{"compound": "Zr₄FeIr", "space_group": "I422", "method": "r²SCAN", "magnetic moment [μB per atom]": 0.0}